| formula | case | method | remark | result |
|---|---|---|---|---|
| Al(CH3CH)(C2H5)2 + CH4 abstraction channel of the gas-phase Al(C2H5)3 + CH3 reaction | - | ωB97X-D3(BJ) | - | q_Hirshfeld(Al) in product 1 0.53 e; newly formed C–H bond distance in product 2 1.10 Å; Mayer bond index for the C-H bond formed in the second product 1.00; C Hirshfeld charge (product 2) -0.17 e |
| Ge–H bond cleavage in the germanium cluster model Ge(GeH3)2(OH)-H by OH⁻ in aqueous solution | 3 additional explicit H₂O, etchant at 1 mol L⁻¹, associative reaction path | ωB97M-V/C-PCM//B3LYP-D4 | this method missed its lab check | relative Gibbs energy of the pre-reactive complex (25 °C, separated reactants as zero) 10.4 kJ/mol; first transition-state free energy with respect to infinitely separated reactants (germanium–oxygen bond formation and hydrogen transfer, 25 °C) 30.3 kJ/mol; G(first intermediate, adduct) − G(separated reactants) at 25 °C 25.2 kJ/mol; ΔG(separated reactants → Int2) at 25 °C, with the bond cleaved and a new substituent on the central atom 79.9 kJ/mol; relative Gibbs energy of the third transition state (hydrogen transfer, 25 °C, separated reactants = 0) 81.3 kJ/mol; ΔG of the product complex vs. separated reactants (25 °C) -12.3 kJ/mol |
| initially bare TiN(100), then modified (N replaced by 2 O: 5.6 per nm²) | recoil ejection of O from the surface, O atom 0.02 Å below the topmost atom, with 2 O-Ti bonds to the surface, 11.93 eV recoil along the outward surface normal, 0.71 nm² cell, 0 K, single trajectory | r²SCAN molecular dynamics | - | local magnetic moment in the atomic spheres of the O at 4.6 fs 0.00 μ_B; local magnetic moment in the atomic spheres of the O at 9.68 fs 0.00 μ_B; local magnetic moment in the atomic spheres of the O at 14.42 fs 0.78 μ_B; local magnetic moment in the atomic spheres of the O at 20.62 fs 0.86 μ_B; local magnetic moment in the atomic spheres of the O at 27.34 fs 0.97 μ_B; local magnetic moment in the atomic spheres of the O at 34.65 fs 1.08 μ_B |
| clean RuAl(110) | Cl atom (bonded to Mo, and to Ru of the surface) of intact adsorbed MoOCl4, adsorption density 1.00 nm⁻² | r²SCAN ΔSCF on r²SCAN+rVV10 geometries | its lab check passed, but had no case like this; at best metastable, as a reacted form is lower | Cl 2p3/2 core-level binding energy (CLBE, Fermi-level reference, aligned to one measured peak) 198.25 eV |
| wurtzite-type CoO(0001) surface with a bridging OH coverage of 5.7 nm⁻² (model of the native oxide of Co) | reaction O-H* + Mo(NMe2)4 → O-Mo(NMe2)3* + HNMe2 (Mo(NMe2)4 = tetrakis(dimethylamido)molybdenum), 1.40 nm² surface unit cell, gas-phase pressure of 10 Pa | transition-state theory on r²SCAN+rVV10 | this method missed its lab check on sticking probabilities; a spin crossing wasn't calculated; an electron probably moves on adsorption; includes a rearrangement of the surface | Arrhenius activation energy of the reaction from the adsorbed state at 250 °C 0.24 eV; log10 of the prefactor of the reaction from the adsorbed state in s⁻¹ at 250 °C 12.6; log10 k_fwd (k_fwd in s⁻¹, adsorbed reactant) at 250 °C 10.3 |
| V_N at a (10-10) 180° domain wall in wurtzite AlN | zigzag IDB* model, biaxial basal strain Δa/a = -2%, one defect (q = +1) in each 92 Å² of wall | LDA on r²SCAN+rVV10 geometries | not checked against measurements; uncorrected for its images' field, which can attract the wall | defect-to-DW binding energy (positive means attraction) 0.255 eV; defect energy offset between the two domains, magnitude 0.000 eV |
| HMe-amd adsorbed on Ir(111) | HMe-amd: N,N'-dimethylacetamidine | detailed balance with unit sticking on rev-vdW-DF2 | this method missed its lab check on binding energies | log10 of the desorption rate constant in s⁻¹ at 200 °C -2.6; log10 of the desorption rate constant in s⁻¹ at 300 °C 1.4; log10 of the desorption rate constant in s⁻¹ at 400 °C 4.2 |
| amorphous InGaZnO4 of low density (5.53 g/cm³) | Zn atom (bonded to 4 O; 2.97 Å from the defect) at interstitial H (charge -1; as H on metal; nearest metals Zn at 1.6 Å, Ga at 2.0 Å, Zn at 3.0 Å, Zn at 3.1 Å and In at 3.2 Å) | r2SCAN | such values missed their lab check; a learned potential made the glass; usually not the lowest form at this charge | ⁶⁷Zn quadrupole coupling constant (C_Q) -21.6 MHz; EFG tensor asymmetry 0.69 |
| dissociation of adsorbed CH3CH(CH2)NCHCNC(CH2)CH3 into adsorbed CH3CH(CH2)NCHCNC(CH2)CH2 and an adsorbed H atom on Ni-terminated δ-Ni2Si(100) (axes b < a < c) | - | optB88-vdW//rev-vdW-DF2 | not checked against measurements | ΔE_r (each adsorbed species calculated separately) 0.41 eV |
| beta-Si3N4 | Zn_Si, total magnetic moment 1 μB for q = +1 and 2 μB for q = 0 | HSE06 | the spin is unsure; a lower electronic state was found; one vibration describes it poorly; from an extrapolated curve; such values missed their lab check | Huang-Rhys parameter for charge state +1, from the relaxed geometry of charge state 0 34 |
| HN(CH3)2/HfSi(210) (Si termination, lattice parameters b < c < a) | - | r²SCAN+rVV10//rev-vdW-DF2 | the same calculation in rev-vdW-DF2 missed its lab check | adsorption energy (negative values indicate binding) -1.65 eV; formation energy taking CH4(g), NH3(g) and H2(g) as reference states 0.46 eV |
| O vacancy with added F near the amorphous SiO2/amorphous InGaZnO4 interface (model 2) | 3.4 Å into the a-InGaZnO4 from interface 2 | HSE06 | one site in one model; not checked against measurements | E_b (positive if bound) vs. interstitial F 7.0 Å into amorphous InGaZnO4, E_F at the conduction band minimum of amorphous InGaZnO4 1.82 eV |